Simulation summary

rev-vdW-DF2 gives H substituted for a single top-layer Si atom at the Ru/Si-terminated (110) face of CsCl-structured RuSi (H sits at the side of the vacancy, whose formation is included) (remark: this method missed its lab check on pure metals) a replacement energy of Si by H, with ½ H2(g) as the H source and solid Si as the Si reservoir of 1.65 eV and an impurity segregation energy, E(this site) − E(same site type 4.2 Å deep) of -0.18 eV.